{"compound": "bare TiN(100)", "system": "C atom (in C9H21O3Ti; bonded to H, O and 2 C; one of 3 alike) of the adsorbed product of the step Ti(OiPr)4 → Ti(OiPr)3* + OiPr*, coverage 0.86 per nm²", "method": "r²SCAN ΔSCF on r²SCAN+rVV10 geometries", "remark": "not checked against measurements; not fully relaxed in its magnetic state; the product may have lower forms", "initial-state part of the C 1s shift (relative to C bonded to H, O and 2 C in gaseous Ti(OiPr)4, after adding the adsorbate-free surface's work function) [eV]": 0.61}
{"compound": "α-Al2O3", "space_group": "#167", "system": "Cl_O–C_Al complex, charge 0, atom: C with 2 O at 1.39 to 1.41 Å, 1 Cl at 2.01 Å and 1 Al at 2.17 Å, part of the defect", "method": "r²SCAN ΔSCF", "remark": "such values missed their lab check", "initial-state term of ΔEB(C 1s) (reference: C on the Al site, defect charge +1) [eV]": -3.84}
{"compound": "pristine β-Si3N4(10-10)", "system": "C atom (in C5H7O2; bonded to 3 H and C; one of 2 alike) of reacted acetylacetone (enol) (split into C5H7O2 (on Si) and H (on N)), surface coverage 0.76 nm⁻²", "method": "r²SCAN ΔSCF on r²SCAN+rVV10 geometries", "remark": "not checked against measurements; other products may be lower", "initial-state part of the C 1s shift (relative to C bonded to 3 H and C in gaseous Hacac, a mean over 2 such atoms) [eV]": 1.54}
{"compound": "α-cristobalite SiO2(101) with 4.9 single silanols per nm²", "system": "C atom (in C5H14OSbSeSi; bonded to 3 H and C) of the adsorbed product of the step O-Sb(OEt)2* + Se(SiMe3)2 → O-Sb(OEt)(Se(SiMe3))* + SiMe3(OEt) (earlier: Sb(OEt)3 binds at O-H and loses OEt as EtOH), coverage 0.61 per nm²", "method": "r²SCAN ΔSCF on r²SCAN+rVV10 geometries", "remark": "not checked against measurements; the product may have lower forms", "initial-state part of the C 1s shift (relative to C bonded to 3 H and C in gaseous Sb(OEt)3) [eV]": 0.52}